Computed values

According to r2SCAN+rVV10, the etch step Cl2(g) → 2 Cl (each on 3 Ag) (Cl2 breaking its Cl-Cl bond) on bare Ag(111) (1.15 nm² cell) (remark: not checked against measurements; no saddle was found) has an activation barrier relative to the initial state of 0.00 eV.

According to PW6B95-D3(BJ) on a saddle from the learned potential OrbMol-v2, the silylation channel of the gas-phase MoCl5 + Si2H6 reaction leading to Mo(SiH3)Cl4 + SiH3Cl (remark: not checked against measurements; DFT didn't confirm this saddle) has an electronic energy of the doublet transition state relative to the separated reactants of 43.1 kJ/mol.

At the rev-vdW-DF2 level, the band of the symmetric Si-H stretch of SiH3 bonded to O (one mode per cell) at the reacting site after the step O-H* + SiH3(NSi2H6) → O-SiH3* + disilazane on hydroxylated α-Al2O3(0001) surface with 15.3 bridging OH groups per nm² (slab model with a cell area of 1.4 nm²) (remark: not checked against measurements; the product may have lower forms) shows a surface-normal component of the infrared intensity per cell of 28 km/mol.

According to HSE06 on r2SCAN+rVV10 geometries, polar orthorhombic (Pca21) ZrO2 with Lu on 12.5% of the cation sites and Ta on 12.5% of the cation sites (stress-free, one quasi-random Zr24Lu4Ta4O64 cell, uniform polarization reversal with oxygen crossing the cation planes, through Pbcm) has a computed band gap (at the transition state) of 5.07 eV.

At the PBE0-D3(BJ)//ωB97X-D3(BJ) level, gaseous OsF3 (name: osmium trifluoride) (remark: not checked against measurements) shows a vertical ionization energy of 10.31 eV, an adiabatic IP of 9.66 eV, a VEA of 2.16 eV and an AEA of 2.53 eV.

At the CCSD(T)//ωB97X-D3(BJ) level, MoClBr⁺ formation from gas-phase MoClBr2 (e⁻ + MoClBr2 → MoClBr⁺ + Br + 2e⁻) (remark: not checked against measurements) shows a thermochemical threshold at 0 K of 11.82 eV.

At the DFT (PBEsol) level, an isolated Ru adatom on Ta(110) with 25% Au in the top layer (remark: the same calculation in r2SCAN+rVV10 missed its lab check on metal adatoms; the added element's arrangement is assumed) shows an adsorption energy referenced to the isolated gas-phase atom (negative if bound) of -7.172 eV.

According to harmonic transition-state theory on r2SCAN+rVV10//rev-vdW-DF2, the reaction AlH2(Me-amd)* → AlH(Me-amd)* + H* on Ir(111) (Me-amd: N,N'-dimethylacetamidinate) (remark: the same calculation in rev-vdW-DF2 missed its lab check on barriers) has a log10 of the reactive uptake coefficient per gas-surface collision at T = 300 °C of 0.0.

At the RPBE level, a substitutional tantalum dopant (Ta_{Ni}) in Ni (Fm-3m) shows a local moment of the impurity atom of -0.2 μB and a total magnetization change on defect formation of -4.6 μB.

At the ωB97X-D3(BJ) level, gaseous ScCl2(NEtMe) (name: dichloro(ethylmethylamido)scandium) shows a zero-point energy of 3.083 eV.

At the r2SCAN meta-GGA level, an O atom (bonded to 2 In and 1 Zn; 3.04 Å from the defect) at an O vacancy (charge 0; the missing O was bonded to 1 In, 1 Ga and 2 Zn; nearest metals Zn at 1.6 Å, Ga at 1.8 Å, Zn at 1.8 Å, In at 2.9 Å and Zn at 3.4 Å) in amorphous In-Ga-Zn oxide (In:Ga:Zn = 2:1:2) (remark: not checked against measurements; a learned potential made the glass; with the core hole its sign may differ) shows an initial-state contribution to the O 1s binding energy shift from the average over O atoms in the defect-free film of -0.30 eV and a change in the atom's initial-state O 1s binding energy on introducing the defect of -0.30 eV.

According to HSE06 hybrid DFT, nitrogen substituting for oxygen in amorphous indium zinc oxide with In:Zn = 2:1 (O site, originally CN = 4 with r(O–In) = 2.13, 2.17, 2.18, 2.24 Å) (remark: a learned potential made the glass; not checked against measurements, and a related check on crystals missed; one site in one model) has a trap level Et − Ev (+1/-1) of 1.68 eV.

According to PBEsol on r2SCAN geometries, an additional aluminum atom in the amorphous LaAlO3 matrix (charge state q = +1, arithmetic mean over cells) (remark: not checked against measurements; a learned potential made the glass; a saddle is unconfirmed) has an Em (10 Å, from lowest-energy site) of 2.98 eV.

According to PBE0-D3(BJ)/SMD//B3LYP-D4 with 12 explicit outer waters, [Sc(H2O)7]³⁺(aq) + NO3⁻(aq) ⇌ [Sc(NO3)(H2O)5]²⁺(aq) + 2 H2O (ligand, in any protonation state: nitrate) (remark: the same calculation in ωB97M-V/SMD missed its lab check; the method's mean absolute error on like measurements is 2.2 log units; a species may have a lower form) has a log stability constant (log₁₀ K) at 25 °C of 4.7.

According to r2SCAN+rVV10, N2 on hydroxylated anatase TiO2(001) with 4.7 terminal OH per nm² (non-dissociative adsorption, θ = 0.78 nm⁻²) (remark: the real surface's reconstruction is left out) has a Bader charge on the adsorbate (net, positive for electron loss) of 0.00 e and an E_vac(after adsorption) − E_vac(before adsorption) of -0.04 eV.

According to transition-state theory on r2SCAN+rVV10, the reaction HfCp(NMe2)3 → Hf(C5H5)(NMe2)2* + NMe2* (HfCp(NMe2)3 = (cyclopentadienyl)tris(dimethylamido)hafnium) at a full inhibitor layer of 1-octanethiol (bound by OctSH → C8H17S* + ½ H2; 6.1 per nm²) on Cu (111), bare (at a gas pressure of 10 Pa, in a 1.48 nm² simulation cell) (remark: not checked against measurements; a surface atom is drawn up, over an unknown barrier; from a constrained structure, not a true saddle; its electronic state is in doubt; the final products' energy is unknown; with estimated vibrations) has a log₁₀ of the net reaction rate per surface site (s⁻¹) at 150 °C, side reactions ignored of -56.7, a log₁₀ of the net reaction rate per surface site (s⁻¹) at 250 °C, side reactions ignored of -46.9 and a log₁₀ of the net reaction rate per surface site (s⁻¹) at 350 °C, side reactions ignored of -40.3.